DFT results

α-quartz germanium(IV) oxide (P3121, No. 152), substitutional nitrogen impurity at the oxygen site complexed with a substitutional phosphorus impurity at the germanium site, charge 0, atom: N with 1 P at 1.54 Å and 1 Ge at 1.76 Å, part of the defect | HSE06 ΔSCF on r²SCAN geometries (remark: such values missed their lab check) | N 1s core-level binding energy shift relative to substitutional N on the O site in charge state -1 1.38 eV
vacancy-compensated Ga-doped Pca2₁ ZrO2, Ga on 6.25% of cation sites and vacancies on 1.56% of O sites, epitaxial constraint: polar phase (001), biaxial strain +2%, orientation of lowest energy for this phase, 1 SQS, Zr30Ga2O63 | DFT-PBEsol (remark: not checked against measurements) | relative energy with respect to the ferroelectric Pca2_1 film -10.1 meV per formula unit
In-Zn-O in the amorphous phase (In:Zn at. ratio 1:3), In atom (bonded to 4 O; to 5 O without the defect; 3.31 Å from the defect) at interstitial H (charge +1; as a hydroxyl; nearest metals Zn at 2.3 Å, Zn at 2.4 Å, Zn at 2.5 Å, Zn at 2.8 Å and In at 3.3 Å) | DFT-r2SCAN (remark: not checked against measurements; a learned potential made the glass; includes a lasting rearrangement of the glass; without the cell's charged background, about 0.2 eV higher per unit of positive charge; with the core hole its sign may differ) | In 1s binding energy shift in the initial-state approximation, relative to the In mean in the pristine film 0.34 eV | defect-induced initial-state shift in the In 1s binding energy of the same atom 0.21 eV
amorphous In-Ga-Zn-O (In:Ga:Zn = 5:1:6), O atom (bonded to 2 In and 1 Ga at 1.85 to 2.10 Å), pristine structure from quench run 7 | DFT-r2SCAN (remark: such values missed their lab check; a learned potential made the glass) | nuclear quadrupole coupling constant C_Q of ¹⁷O 5.79 MHz | quadrupolar asymmetry parameter η_Q 0.26
reaction Si2H6* → 2 SiH3* on Si-terminated tetragonal WSi2(112) precovered with 9.6 CO per nm², simulation cell of 1.24 nm² in the surface plane | r²SCAN+rVV10//rev-vdW-DF2 (remark: the same calculation in rev-vdW-DF2 missed its lab check on clean surfaces' barriers; the surface itself rearranges; the layer rearranges into a lower form than its reference; an adsorbed state may be short-lived; the layer has a lower arrangement that the search missed; the saddle has no imaginary mode on a rigid slab; counts from the reactant's rearranged layer; the top may be too high, as its layer is in a higher form than the reactant's; the search may have missed a lower arrangement of the layer; may include a further rebuilding of the surface; the layer is metastable; DFT didn't follow the whole path) | activation energy (E_a) relative to the adsorbed reactant state 1.84 eV
Ni2Al3 (P-3m1), free-standing 1.19 nm diameter [0001] nanowire, 40 atoms per repeat, as Al24Ni16 | DFT-r2SCAN (remark: not checked against measurements) | per-atom excess energy E_exc vs. bulk (0 K) 0.574 eV/atom | excess energy normalized by the nominal surface area at 0 K 2.03 J/m2
amorphous In-Ga-Zn-O (In:Ga:Zn = 1:3:2), O atom (bonded to 1 In, 1 Ga and 2 Zn; 2.83 Å from the defect) at an O vacancy (charge 0; the missing O was bonded to 2 Ga and 1 Zn; nearest metals Ga at 1.5 Å, Ga at 1.5 Å, Zn at 2.0 Å, Ga at 2.9 Å and Zn at 3.5 Å) | DFT-r2SCAN (remark: such values missed their lab check; a learned potential made the glass) | nuclear quadrupole coupling constant C_Q of ¹⁷O 4.04 MHz | quadrupolar asymmetry parameter η_Q 0.64
c-boron nitride, substitutional beryllium impurity at the boron site complexed with a substitutional magnesium impurity at the boron site, charge -1, spin 1/2, about Cs symmetry, nucleus: N with 4 B at 1.54 to 1.57 Å, 2.31 Å from the atom with the most spin, mean of 2 alike | DFT-HSE06 | a_iso(¹⁴N) 6.81 MHz | ¹⁴N anisotropic hyperfine constant b (A∥ = a + 2b) 3.71 MHz | quadrupolar coupling constant C_Q for nitrogen-14 0.40 MHz | electric field gradient asymmetry parameter 0.50 | spin density integrated over the atom's Voronoi cell 0.057 electrons | atomic s spin population ρ_s (PAW sphere) 0.003 electrons
GaP(110) clean surface, reaction Al (adatom) + Ga (top layer) → Al (top layer) + Ga (adatom) (incorporation of an adatom), 1.25 nm² slab cell | r²SCAN+rVV10 | average distance from the Al adatom to its bonded host neighbors 2.62 Å | mean Al-host bond distance (Al in the surface layer) 2.33 Å
amorphous In-Ga-Zn-O (In:Ga:Zn = 1:1:2), O atom (bonded to 1 In, 1 Ga and 2 Zn at 1.83 to 2.36 Å), pristine structure from quench run 8 | HSE06 on r²SCAN geometries (remark: such values missed their lab check; a learned potential made the glass) | nuclear quadrupole coupling constant C_Q of ¹⁷O -2.02 MHz
the reaction TiBr4* → TiBr3* + Br* on Si-terminated C54-TiSi2(111) precovered with 17.6 H per nm², 1.36 nm² cell | RPBE//rev-vdW-DF2 (remark: the layer has a lower arrangement that the search missed; the surface itself rearranges; the search may have missed a lower arrangement of the layer; may include a further rebuilding of the surface) | saddle-point energy with respect to the gaseous reactant 1.54 eV
titanium-doped wurtzite ZnO (4.17% of the cation sites) with 4.17% compensating cation vacancies, stress-free, one Zn44Ti2O48 SQS, homogeneous ferroelectric reversal along the path through the layered-hexagonal nonpolar reference | DFT-PBEsol (remark: the same calculation in r2SCAN+rVV10 missed its lab check; real films switch at far lower fields) | forward-switching intrinsic E_c, from the steepest gradient of the energy–polarization path 12.0 MV/cm | intrinsic switching field from the maximum slope of the energy path, backward 12.0 MV/cm